crystal; system; theory; remark; result
V_O + 2 H near the a-Al₂O₃/a-InGaZnO₄ interface; 0.7 angstroms inside the InGaZnO₄ (amorphous) from interface 2; HSE06 hybrid DFT; "one site in one model; a metastable level; this method missed its lab check"; transition level above valence band of amorphous InGaZnO4 (+1/0) 1.43 eV
O vacancy with 2 N replacing 2 neighboring O near the a-SiO₂/a-InGaZnO₄ interface (model 2); 0.5 angstroms inside the InGaZnO₄ (amorphous) from interface 1; HSE06 hybrid DFT; "one site in one model; a metastable level; the glass itself may hold the carrier; this method missed its lab check"; transition level above valence band of amorphous InGaZnO4 (+2/+1) 0.77 eV